Task: estimate the DD-PBE0 on HSE06 geometries result for Ga on Ti's site in rutile TiO2 (P42/mnm) (charge 0, spin 1/2, about C1 symmetry, nucleus: Ti with 6 O at 1.91 to 2.02 Å, 4.57 Å from the atom with the most spin).
Answer: isotropic hyperfine parameter a for ⁴⁷Ti -0.24 MHz, ⁴⁷Ti anisotropic hyperfine coupling b (A∥ = a + 2b) -0.15 MHz, CQ(⁴⁷Ti) -17.3 MHz and integrated spin magnetization in the atom's Voronoi volume 0.000 electrons